First-principles data

formula & symmetry & theory & remark & result \\
\hline
Mn$_{3}$Fe$_{9}$O$_{16}$ & Cm & the RPA on the spins' coupling (on r2SCAN+U's orbitals) & - & RPA ferromagnetic stabilization energy -146 meV per magnetic atom \\
(H$_{3}$O)Fe$_{2}$O(AsF$_{6}$)$_{4}$F & Pm & the RPA on the spins' coupling (on r2SCAN+U's orbitals) & - & RPA ferromagnetic stabilization energy -200 meV per magnetic atom \\
Mo(NH$_{3}$)$_{4}$O(OH)·2H$_{2}$O & Cm & the RPA on the spins' coupling (on r2SCAN+U's orbitals) & - & RPA ferromagnetic stabilization energy -380 meV per magnetic atom; exchange coupling J through a single anion (RPA) -190.1 meV \\
BiTiOsO6 & R3 & the RPA on the spins' coupling (on r2SCAN+U's orbitals) & - & RPA ferromagnetic stabilization energy -94 meV per magnetic atom \\
MnO & R$\bar{3}$m & the RPA on the spins' coupling (on r2SCAN+U's orbitals) & - & RPA ferromagnetic stabilization energy -89 meV per magnetic atom \\
In$_{2}$VTe$_{4}$ & P$\bar{3}$m1 & the RPA on the spins' coupling (on r2SCAN+U's orbitals) & too small to rank the orders & RPA ferromagnetic stabilization energy 0.0 meV per magnetic atom \\